Calculated properties

Compound & Space group & Case & Method & Remark & Result \\
\hline
Ni3Sb & Pmmn & r2SCAN structure, axes a < c < b & LAK + Boltzmann transport with a constant relaxation time & the same calculation in r2SCAN missed its lab check on Hall coefficients for a constant mean free path & ordinary Hall coefficient R_0 at 295 K in a weak field parallel to a (negative for electron-like carriers) 1.37 ×10⁻¹⁰ m³/C; initial slope dρ_H/dB of the ordinary Hall resistivity for B ∥ b at 295 K (negative if electron-like) -0.188 ×10⁻¹⁰ m³/C; ordinary weak-field Hall coefficient at 295 K with the field along the c axis (negative for electron-like carriers) 0.166 ×10⁻¹⁰ m³/C; orientation-averaged normal Hall coefficient at 295 K (low field, negative for n-type conduction) 0.450 ×10⁻¹⁰ m³/C \\
Na2CdPb & F-43m & r2SCAN structure & LAK + Boltzmann transport with a constant relaxation time & the same calculation in r2SCAN missed its lab check on Hall coefficients for a constant mean free path & low-field Hall coefficient R_0 at T = 295 K -60.3 ×10⁻¹⁰ m³/C \\
LuNi4Sn & F-43m & r2SCAN structure & r2SCAN with spin–orbit coupling + Boltzmann transport with a constant relaxation time & the same calculation in r2SCAN missed its lab check on Hall coefficients for a constant mean free path & low-field Hall coefficient R_0 at T = 295 K 2.31 ×10⁻¹⁰ m³/C \\
B20 PtAl & P213 & r2SCAN structure & HSE06 + Boltzmann transport with a constant relaxation time & the same calculation in r2SCAN missed its lab check on Hall coefficients for a constant mean free path & low-field Hall coefficient R_0 at T = 295 K 3.96 ×10⁻¹⁰ m³/C \\
Rh5Ge3 & Pbam & r2SCAN structure, axes c < a < b & r2SCAN with spin–orbit coupling + Boltzmann transport with a constant relaxation time & the same calculation in r2SCAN missed its lab check on Hall coefficients for a constant mean free path; a component's sign depends on the scattering that is assumed & ordinary Hall coefficient R_0 at 295 K in a weak field parallel to a (negative for electron-like carriers) 0.274 ×10⁻¹⁰ m³/C; initial slope dρ_H/dB of the ordinary Hall resistivity for B ∥ b at 295 K (negative if electron-like) 2.05 ×10⁻¹⁰ m³/C; ordinary weak-field Hall coefficient at 295 K with the field along the c axis (negative for electron-like carriers) -0.110 ×10⁻¹⁰ m³/C; orientation-averaged normal Hall coefficient at 295 K (low field, negative for n-type conduction) 0.738 ×10⁻¹⁰ m³/C \\
LaNiBN & P4/nmm & r2SCAN structure & LAK + Boltzmann transport with a constant relaxation time & the same calculation in r2SCAN missed its lab check on Hall coefficients for a constant mean free path & ordinary Hall coefficient R_0 at 295 K in a weak field parallel to a (negative for electron-like carriers) -2.04 ×10⁻¹⁰ m³/C; ordinary weak-field Hall coefficient at 295 K with the field along the c axis (negative for electron-like carriers) -0.626 ×10⁻¹⁰ m³/C; orientation-averaged normal Hall coefficient at 295 K (low field, negative for n-type conduction) -1.57 ×10⁻¹⁰ m³/C \\
CsCl-type LiAg & Pm-3m & r2SCAN structure & r2SCAN + Boltzmann transport with a constant relaxation time & this method missed its lab check on Hall coefficients for a constant mean free path & low-field Hall coefficient R_0 at T = 295 K -0.670 ×10⁻¹⁰ m³/C \\
BaMgGe & P4/nmm & r2SCAN structure & r2SCAN with spin–orbit coupling + Boltzmann transport with a constant mean free path & the same calculation in r2SCAN missed its lab check; its Fermi surface is small, so slight doping could change this greatly; the mean Hall coefficient's sign depends on the scattering that is assumed; so anisotropic that a polycrystal's value can lie far from the mean & ordinary Hall coefficient R_0 at 295 K in a weak field parallel to a (negative for electron-like carriers) -20.1 ×10⁻¹⁰ m³/C; ordinary weak-field Hall coefficient at 295 K with the field along the c axis (negative for electron-like carriers) 50.0 ×10⁻¹⁰ m³/C; orientation-averaged normal Hall coefficient at 295 K (low field, negative for n-type conduction) 3.25 ×10⁻¹⁰ m³/C \\